crystal	space group	system	method	formation energy E_f [eV]
tetragonal Ca2MgZnBi4	I-4m2, tetragonal	Va_Ca^× center, Ca-rich	r2SCAN+rVV10	2.73
CaLa2Cu2O6	I4/mmm	neutral Ca vacancy, Ca-rich	r²SCAN	6.72
FeNiP	P-62m	neutral Fe vacancy, Fe-rich	r²SCAN	0.13
MgAg2Zn	Fm-3m	neutral Ag vacancy, Ag-rich	r²SCAN	0.20
rhombohedral CdZnSe2	R3m, rhombohedral	Va_Zn^× center, Zn-rich	r2SCAN+rVV10	3.47
InSb (indium(III) antimonide)	-	Va_In^× center, In-rich	r2SCAN+rVV10	2.38
SrPtIn2	Cmcm	neutral Pt vacancy, Pt-rich	r²SCAN	2.20
trigonal Ca4Bi2O9	P-3c1, trigonal	Va_O^× center, Wyckoff site 12g, x = 0.04, y = 0.34, z = 0.91, oxygen-rich environment	r²SCAN	2.02
rhombohedral YNi3Al9	R32, rhombohedral	Va_Y^× center, Y-rich	r²SCAN	3.63
A15 triniobium aluminide	-	Va_Al^× center, Al-rich	r²SCAN	4.01
trigonal CaAs2O6	P-31m, trigonal	Va_Ca^× center, Ca-rich	r²SCAN	13.00
monoclinic CaB6O10 (calcium hexaborate)	P21/c, monoclinic	Va_Ca^× center, Ca-rich	r²SCAN	12.05
triclinic Ca2MnCrO6	P-1, triclinic	Va_Cr^× center, Wyckoff site 1h, x = 0.5, y = 0.5, z = 0.5, chromium-rich growth	r2SCAN+U	8.08
tetragonal In2SbAs	P-4m2, tetragonal	Va_In^× center, In-rich	r2SCAN+rVV10	2.90
brannerite-type zinc metavanadate	C2/m, monoclinic	Va_Zn^× center, Zn-rich	r²SCAN	6.54
tetragonal GeV4Se8	I-4m2, tetragonal	Va_Se^× center, Wyckoff 8i, x = 0.27, y = 0, z = 0.13, selenium-rich growth	r²SCAN	1.83